Simulation summary

According to HSE06, Al1 Fe1 Ru1 Ta1 (F-43m, no. 216) has a lowest optical phonon at the zone centre (negative if imaginary) of 203.6 cm⁻¹.
At the HSE06 level, Ag1 Pd2 Sr2 (Immm, no. 71) shows an energy of formation of -0.62 eV/atom.
At the optB86b-vdW level, C28H15N5 (P-1, no. 2) (at 2 GPa) shows a density of states within about 0.4 eV of the Fermi level of 0.095 states/eV per atom.
According to HSE06, Al6 As1 Ga2 N4 Sb3 (Cm, no. 8) (+4.5% uniaxial strain parallel to [010]) has a density of states within about 0.4 eV of the Fermi level of 0.120 states/eV per atom.
According to SevenNet-l3i5 (machine-learned potential), B4 Mn1 (Immm, no. 71) (+1.5% [001]/[100] shear strain) has an energy relative to the unstrained cell of 0.843 meV/atom and a shear stress of 2.443 GPa.
According to GGA-PBEsol, Ag1 Ni3 Sn3 (Cm, no. 8) has a volume of 16.8 Å³/atom.
According to GGA-PBEsol, As1 P2 Sb5 Ti8 (Fmm2, no. 42) has a volume of 19.3 Å³/atom.
According to LDA, Ge1 Pb1 Se4 Sr1 (Ama2, no. 40) (+2.4% [100]/[010] shear strain) has an energy relative to the unstrained cell of 0.752 meV/atom and a shear stress of 0.377 GPa.